{"formula": "Sc2AlSi2", "sg": "#127", "case": "(301)-oriented surface", "xc": "r2SCAN+rVV10", "surface energy [J/m^2]": 1.63}
{"formula": "chalcopyrite silver indium selenide", "measured": "formation enthalpy = -241.8 kJ/mol", "xc": "r2SCAN+rVV10", "heat of formation [eV/atom]": -0.50}
{"formula": "B3 magnesium telluride", "case": "temperature: 600, carriers: electrons, doping: 19", "xc": "DFT (r2SCAN)", "AMSET peak σS² along the most favourable axis divided by σS² along the least favourable axis at equal n-type doping and 600 K": 1.0, "peak n-type ZT at 600 K with an assumed lattice thermal conductivity": 0.51, "CBM deformation potential E_def [eV]": 3.1, "optical dielectric constant (AMSET input)": 5.0}
{"formula": "beta-Y2Si2O7", "sg": "C2/m", "xc": "DFT (r2SCAN)", "largest eigenvalue of κ_lat (r2SCAN, phonon BTE, T = 300 K) [W m-1 K-1]": 10.12}
{"formula": "Ti5Mn7", "sg": "#164", "case": "ISPIN = 1", "xc": "DFT (r2SCAN)", "compression modulus [GPa]": 215}
{"formula": "Dy4PdGa12", "sg": "Im-3m", "xc": "linear response in r2SCAN", "electron-phonon coupling parameter λel-ph": 0.29}
{"formula": "Gd3CuO6", "sg": "#2", "xc": "r2SCAN+U", "frequency of the most intense IR-active mode [1/cm]": 319, "integrated intensity of the strongest infrared band [km/mol per formula unit]": 1399, "total IR intensity per unit volume [km/mol per Å³]": 54.81, "strongest IR peak intensity normalized to the sum of all IR intensities [%]": 19, "highest Γ-point phonon frequency without LO–TO splitting [1/cm]": 639}
{"formula": "γ-cobalt metavanadate", "xc": "r2SCAN+U", "shear modulus G [GPa]": 55, "Young's modulus of elasticity [GPa]": 140}
{"formula": "ZnIn2SnP4", "sg": "#121", "xc": "PBEsol, with the gap widened to HSE06's", "ε∞ (scissor-corrected to the HSE06 gap)": 9.7, "static relative permittivity εr with the bandgap opened to match HSE06": 12.3}
{"formula": "Pd5Al6", "sg": "#164", "xc": "r2SCAN, quasi-harmonic to first order", "average linear CTE at room temperature (r2SCAN) [10⁻⁶/K]": 12.1, "average linear thermal expansion coefficient from 300 to 1000 K calculated with r2SCAN [10⁻⁶/K]": 12.8, "average Grüneisen parameter at room temperature (r2SCAN)": 2.12, "constant-volume thermal pressure coefficient at room temperature from the r2SCAN functional [MPa/K]": 5.41}
{"formula": "Ag2HgSnTe2Se2", "sg": "#5", "case": "(110)-oriented surface", "xc": "r2SCAN+rVV10", "surface energy [J/m^2]": 0.34}
{"formula": "La3As2Cl", "sg": "#71", "xc": "isotropic Eliashberg theory in r2SCAN", "isotropic Eliashberg Tc (r2SCAN, SOC-corrected where applicable) [K]": 0.0}
{"formula": "CuIn2PSe2", "sg": "#119", "case": "temperature: 300, mass of: Se, mass: 127.6", "xc": "Boltzmann equation in r2SCAN+rVV10, with Se's mass set to 127.6", "wave-like tunneling fraction of the lattice thermal conductivity at room temperature from the Boltzmann transport equation in r2SCAN with the mass of one element altered [%]": 0.87, "four-phonon contribution to the total scattering rate of heat-carrying phonons at room temperature with one element's mass modified (BTE, r2SCAN) [%]": 22.5, "κ-weighted median phonon MFP at room temperature with mass substitution on one element (Boltzmann transport, r2SCAN meta-GGA) [nm]": 72.8, "lattice thermal conductivity along the a axis at room temperature from the Boltzmann transport equation in r2SCAN with the atomic mass of one element changed [W m-1 K-1]": 8.26, "κl,b (300 K, BTE, r2SCAN, mass substitution on one element) [W m-1 K-1]": 8.26, "κL along c at room temperature (r2SCAN BTE, mass of one atomic species changed) [W m-1 K-1]": 4.82}
{"formula": "ZnTiNb2O8", "sg": "#3", "xc": "DFT (r2SCAN)", "cell volume per atom [Å³/atom]": 11.0}
{"formula": "CuGa2AsSe2", "sg": "I-4m2", "xc": "r2SCAN+rVV10", "compression modulus [GPa]": 73}
{"formula": "UNi4Pt", "sg": "#216", "xc": "r2SCAN, with independent particles", "thin-film extinction coefficient (k) at λ = 365 nm": 3.05, "film n at 365 nm": 2.29}
{"formula": "ordered Mg0.75Hg0.25Te", "sg": "#121", "xc": "r2SCAN+rVV10", "heat of formation [eV/atom]": -0.80}
{"formula": "NiSO4", "sg": "Cmcm", "case": "element: O, hole: whole", "xc": "HSE06, with a whole hole", "HSE06 O K-edge energy at the first inflection point [eV]": 532.7, "O K-edge first-peak energy (HSE06) [eV]": 536.3, "X-ray absorption cross-section at the first maximum of the oxygen K edge calculated with HSE06 [Mb]": 1.967, "position of the oxygen K-edge absorption maximum calculated with HSE06 [eV]": 536.3}
{"formula": "Li4V3OF11", "sg": "#1", "case": "temperature: 300", "xc": "hybrid DFT (HSE06)", "remark": "without scattering by spins, k-mesh untested", "highest principal lattice thermal conductivity at room temperature from the Peierls–Boltzmann equation with the HSE06 hybrid functional [W m-1 K-1]": 2.20, "average isotopically pure lattice thermal conductivity at room temperature (BTE, HSE06) [W m-1 K-1]": 1.97, "HSE06 lattice thermal conductivity in the a direction at room temperature from the phonon BTE [W m-1 K-1]": 2.15, "lattice contribution to the thermal conductivity along b at room temperature (Boltzmann transport, HSE06 hybrid functional) [W m-1 K-1]": 2.18, "κL,c (300 K, BTE, HSE06) [W m-1 K-1]": 1.89}
{"formula": "MgIn2N2", "sg": "#166", "case": "gap: own, wavelength: 276, thickness: 500", "xc": "r2SCAN+rVV10 with independent particles and r2SCAN+rVV10's gap", "polarization-dependent absorption edge shift [eV]": 0.35, "absorption coefficient at 276 nm [per μm]": 95.67, "photovoltaic efficiency limit for an absorber thickness of 500 nm [%]": 17.6, "high-frequency dielectric constant ε∞ in the independent-particle approximation": 9.34}
{"formula": "La5Hg2", "sg": "#15", "xc": "DFT (r2SCAN)", "shear modulus G [GPa]": 12, "Young's modulus of elasticity [GPa]": 33}
{"formula": "CuMgVO4", "sg": "#63", "case": "(010)-oriented surface", "xc": "DFT (r2SCAN)", "surface energy [J/m^2]": 0.59}
{"formula": "AsTeSe3", "sg": "#11", "xc": "G0W0@r2SCAN", "inelastic lifetime τ of 2 eV electrons in the G0W0 approximation [fs]": 8.4, "electron λ_inel (2 eV, G₀W₀) [nm]": 2.5, "electron λ_inel (5 eV, G₀W₀) [nm]": 1.3, "hot-hole lifetime at 2 eV (G0W0) [fs]": 4.4, "hole IMFP at 2 eV (G0W0) [nm]": 1.4}
{"formula": "ordered In0.5Al0.5Te", "sg": "#140", "case": "(100)-oriented surface", "xc": "DFT (r2SCAN)", "surface energy [J/m^2]": 0.16}